Simulation summary

With r²SCAN, we obtain for CuNi$_5$Te$_8$ (F$\bar{4}$3m, cubic) an ε$_2$^inter(0.5 eV) of 111, an ε$_2$^inter(0.75 eV) of 45, an ε$_2$^inter(1 eV) of 23, an ε$_2$^inter(1.25 eV) of 30, an ε$_2$^inter(1.5 eV) of 19 and an ε$_2$^inter(2 eV) of 15.

With r²SCAN, we obtain for Mg$_4$PdAg$_2$Au (R$\bar{3}$m, rhombohedral) an ε$_2$^inter(0.5 eV) of 74, an ε$_2$^inter(0.75 eV) of 32, an ε$_2$^inter(1 eV) of 19, an ε$_2$^inter(1.25 eV) of 9.0, an ε$_2$^inter(1.5 eV) of 8.7 and an ε$_2$^inter(2 eV) of 12.

With r²SCAN, we obtain for VCuAl$_2$ (P4/mmm, tetragonal) an ε$_2$^inter(0.5 eV) of 27, an ε$_2$^inter(0.75 eV) of 46, an ε$_2$^inter(1 eV) of 30, an ε$_2$^inter(1.25 eV) of 19, an ε$_2$^inter(1.5 eV) of 17 and an ε$_2$^inter(2 eV) of 18.

Calculations on Sc3MgAl12 (P4/mmm) with r²SCAN yield an ε$_2$^inter(0.5 eV) of 46, an ε$_2$^inter(0.75 eV) of 34, an ε$_2$^inter(1 eV) of 29, an ε$_2$^inter(1.25 eV) of 31, an ε$_2$^inter(1.5 eV) of 31 and an ε$_2$^inter(2 eV) of 44.

With r²SCAN, we obtain for LaIr$_2$Zn$_9$ (I4$_1$/amd, tetragonal) an ε$_2$^inter(3 eV) of 12 and an ε$_2$^inter(5 eV) of 6.4.

With r²SCAN, we obtain for Ca2LaSi6 (P6/mmm) an ε$_2$^inter(3 eV) of 9.3 and an ε$_2$^inter(5 eV) of 9.2.

Calculations on Sr$_2$Pd (Pnma, orthorhombic) with r²SCAN yield an ε$_2$^inter(3 eV) of 6.6 and an ε$_2$^inter(5 eV) of 2.7.

Calculations on L21 Co$_2$TaGa with r²SCAN yield an ε$_2$^inter(0.5 eV) of 9.6, an ε$_2$^inter(0.75 eV) of 10, an ε$_2$^inter(1 eV) of 11, an ε$_2$^inter(1.25 eV) of 11, an ε$_2$^inter(1.5 eV) of 9.8 and an ε$_2$^inter(2 eV) of 11.

Calculations on SrYCu$_2$ (Amm2, orthorhombic) with r²SCAN yield an ε$_2$^inter(0.5 eV) of 62, an ε$_2$^inter(0.75 eV) of 78, an ε$_2$^inter(1 eV) of 37, an ε$_2$^inter(1.25 eV) of 23, an ε$_2$^inter(1.5 eV) of 21 and an ε$_2$^inter(2 eV) of 8.5.

With r2SCAN+rVV10, we obtain for CaBi$_2$Cu$_2$O$_4$Te$_2$ (I4/mmm, tetragonal) an ε$_2$^inter(0.5 eV) of 11, an ε$_2$^inter(0.75 eV) of 21, an ε$_2$^inter(1 eV) of 11, an ε$_2$^inter(1.25 eV) of 4.7, an ε$_2$^inter(1.5 eV) of 2.4 and an ε$_2$^inter(2 eV) of 1.5.

Calculations on BaLa$_2$Ag (P4mm, tetragonal) with r²SCAN yield an ε$_2$^inter(0.5 eV) of 61, an ε$_2$^inter(0.75 eV) of 42, an ε$_2$^inter(1 eV) of 37, an ε$_2$^inter(1.25 eV) of 31, an ε$_2$^inter(1.5 eV) of 23 and an ε$_2$^inter(2 eV) of 14.

With r2SCAN+rVV10, we obtain for SrAl (P6$_3$/mmc, hexagonal) an ε$_2$^inter(0.5 eV) of 48, an ε$_2$^inter(0.75 eV) of 25, an ε$_2$^inter(1 eV) of 19, an ε$_2$^inter(1.25 eV) of 11, an ε$_2$^inter(1.5 eV) of 16 and an ε$_2$^inter(2 eV) of 15.

With r²SCAN, we obtain for La$_2$Pd$_2$Pb (P4/mbm, tetragonal) an ε$_2$^inter(0.5 eV) of 78, an ε$_2$^inter(0.75 eV) of 33, an ε$_2$^inter(1 eV) of 31, an ε$_2$^inter(1.25 eV) of 25, an ε$_2$^inter(1.5 eV) of 21 and an ε$_2$^inter(2 eV) of 13.

With r²SCAN, we obtain for La$_3$In$_2$Sn (P$\bar{3}$m1, trigonal) an ε$_2$^inter(0.5 eV) of 44, an ε$_2$^inter(0.75 eV) of 53, an ε$_2$^inter(1 eV) of 39, an ε$_2$^inter(1.25 eV) of 37, an ε$_2$^inter(1.5 eV) of 35 and an ε$_2$^inter(2 eV) of 19.

With r²SCAN, we obtain for La$_2$Pd$_4$AgSi$_3$ (P$\bar{4}$m2, tetragonal) an ε$_2$^inter(3 eV) of 7.9 and an ε$_2$^inter(5 eV) of 6.9.

With r²SCAN, we obtain for Sc$_6$RhIn$_5$ (Cmmm, orthorhombic) an ε$_2$^inter(3 eV) of 15 and an ε$_2$^inter(5 eV) of 10.

With r²SCAN, we obtain for LaPd2Zn3 (P6/mmm) an ε$_2$^inter(0.5 eV) of 66, an ε$_2$^inter(0.75 eV) of 34, an ε$_2$^inter(1 eV) of 32, an ε$_2$^inter(1.25 eV) of 21, an ε$_2$^inter(1.5 eV) of 14 and an ε$_2$^inter(2 eV) of 7.2.

With r²SCAN, we obtain for SrMnAgP (P4/nmm, tetragonal) an ε$_2$^inter(0.5 eV) of 78, an ε$_2$^inter(0.75 eV) of 23, an ε$_2$^inter(1 eV) of 19, an ε$_2$^inter(1.25 eV) of 12, an ε$_2$^inter(1.5 eV) of 8.6 and an ε$_2$^inter(2 eV) of 7.6.

Calculations on Sc$_4$Co$_3$Zn (P4/mmm, tetragonal) with r²SCAN yield an ε$_2$^inter(0.5 eV) of 41, an ε$_2$^inter(0.75 eV) of 17, an ε$_2$^inter(1 eV) of 11, an ε$_2$^inter(1.25 eV) of 13, an ε$_2$^inter(1.5 eV) of 13 and an ε$_2$^inter(2 eV) of 13.

With r²SCAN, we obtain for Y2Pd4Zn5 (Fmmm) an ε$_2$^inter(0.5 eV) of 113, an ε$_2$^inter(0.75 eV) of 45, an ε$_2$^inter(1 eV) of 26, an ε$_2$^inter(1.25 eV) of 25, an ε$_2$^inter(1.5 eV) of 20 and an ε$_2$^inter(2 eV) of 13.

With r²SCAN, we obtain for Mg$_4$Pd$_2$Pt (R$\bar{3}$m, rhombohedral) an ε$_2$^inter(0.5 eV) of 81, an ε$_2$^inter(0.75 eV) of 55, an ε$_2$^inter(1 eV) of 31, an ε$_2$^inter(1.25 eV) of 20, an ε$_2$^inter(1.5 eV) of 15 and an ε$_2$^inter(2 eV) of 10.

With r2SCAN+rVV10, we obtain for Ba$_2$RhInN (P4/mmm, tetragonal) an ε$_2$^inter(0.5 eV) of 67, an ε$_2$^inter(0.75 eV) of 42, an ε$_2$^inter(1 eV) of 38, an ε$_2$^inter(1.25 eV) of 24, an ε$_2$^inter(1.5 eV) of 15 and an ε$_2$^inter(2 eV) of 8.0.

With r²SCAN, we obtain for MgPd$_6$In$_5$ (Cmmm, orthorhombic) an ε$_2$^inter(3 eV) of 8.5 and an ε$_2$^inter(5 eV) of 6.5.

Calculations on VW2Si6 (C222) with r²SCAN yield an ε$_2$^inter(3 eV) of 18 and an ε$_2$^inter(5 eV) of 25.